(001) monoclinic beryllium diphosphide surface (space group C2/c, No. 15), 11.2 Å slab by r2SCAN -> surface energy 1.5 J/m2
(112̄0) trigonal barium iridium platinum oxide BaIrPtO₆ surface (space group P312, No. 149), 7.9 Å slab by PBEsol -> surface energy 1.1 J/m2
trigonal PdNi intermetallic (space group P3m1, No. 156), (112̄0) surface plane, 5.3 Å slab by SevenNet-l3i5 (machine-learned potential) -> surface energy 1.6 J/m2
(101) tetragonal tantalum cobalt silicide Ta₄CoSi surface (space group P4/mcc, No. 124), 7.7 Å slab by SevenNet-l3i5 (machine-learned potential) -> surface energy 2.2 J/m2
(112̄0) rhombohedral ordered Ba₀.₅Sr₀.₂₅Ca₀.₂₅ surface (space group R3m, No. 160), 8.3 Å slab by SevenNet-l3i5 (machine-learned potential) (remark: doubtful: the cells may differ in a second way, such as a distortion that only some of them made, so their differences needn't come from the stated change) -> surface energy 0.2 J/m2
(112̄0) rhombohedral silver indium selenide surface (space group R3̄m, No. 166), 9.9 Å slab by PET-OMat-S (machine-learned potential) -> surface energy 0.4 J/m2
(010) monoclinic yttrium gold selenide Y₆AuSe₅ surface (space group C2/m, No. 12), 18.2 Å slab by HSE06 (remark: doubtful: it includes the strain energy of another functional's geometry) -> surface energy 0.9 J/m2
(112̄0) rhombohedral magnesium titanium carbide MgTi₂C surface (space group R3̄m, No. 166), 9.2 Å slab by TM (remark: doubtful: it includes the strain energy of another functional's geometry) -> surface energy 2.5 J/m2